1. Na(110) on top of Zr5Al3C(10-11), coincidence cell 3: r2SCAN+rVV10 work of separation 1.19 J/m², shortest distance across 2.53 Å, contact potential -0.815 eV
2. P-3m1 Ti2O(10-10) on P213 RuSi(100): r2SCAN+rVV10 shortest distance across 2.30 Å, interface dipole -1.01 eV
3. interface between AgCa and a-HfO2: r2SCAN with HSE06 band edges (remark: a learned potential made the glass; doubtful) hole barrier 4.57 eV
4. Fm-3m Al(111) on P-3m1 Nd2O3(0001): r2SCAN+rVV10 (remark: this method failed a lab check: work of separation) work of separation 1.03 J/m²
5. AlP(110) on top of CsBr(110): r2SCAN+rVV10 work of separation 0.333 J/m², shortest distance across 2.43 Å, interface dipole 1.73 eV
6. Pm-3m PrCd(100) on P4/nmm WO3(001): r2SCAN+rVV10 with HSE06 band edges (remark: this method failed a lab check: a barrier's change between two metals on one substrate; 4f levels left out) electron barrier -0.990 eV, hole barrier 2.65 eV
7. PtS2 on ZrNCl: r2SCAN+rVV10 binding energy 13.2 meV/Å², spacing 3.36 Å, interface dipole 0.0890 eV
8. Al0.625Ga0.375N/In0.3125Al0.6875N on GaN(0001): HSE06+SOC (remark: this method failed a lab check: barrier for holes) hole barrier from the first layer into the second -0.424 eV
9. single-layer MoSi2N4/Nb2CS2 interface: r2SCAN+rVV10 with HSE06 band edges (remark: this method failed a lab check: a barrier's change between two contacts, against spectra) electron barrier 1.92 eV, hole barrier 0.461 eV
10. BaPdS2(110)/Hf2N2S(0001) heterojunction, coincidence cell 2: r2SCAN+rVV10 with HSE06 band edges valence offset (film less substrate) 0.220 eV, conduction offset (film less substrate) -0.327 eV
11. I4/mmm In(110) on P63/mmc Mg(0001), fit 4: r2SCAN+rVV10 work of separation 1.11 J/m², shortest distance across 2.88 Å, contact potential 0.214 eV
12. AlInP2(100) [zincblende (110)] on top of Nb2O5(100): r2SCAN+rVV10 work of separation 0.828 J/m², shortest distance across 1.71 Å, interface dipole -0.182 eV